First-principles data

According to DFT-HSE06, substitutional Sn on an Ga site with added H near the amorphous SiO₂/amorphous InGaZnO₄ interface (0.2 Å into the amorphous InGaZnO4 from interface 1) (remark: one site in one model; not checked against measurements) has a H binding energy relative to interstitial H 6.0 Å into a-InGaZnO₄, positive if bound, EF at the VBM of a-InGaZnO₄ of -0.22 eV, a binding energy (positive if bound) relative to interstitial H 6.0 Å into the amorphous InGaZnO₄, Fermi level at mid-gap of amorphous InGaZnO₄ of -0.22 eV and a H binding energy relative to interstitial H 6.0 Å into a-InGaZnO₄, positive if bound, EF at the CBM of a-InGaZnO₄ of -0.22 eV.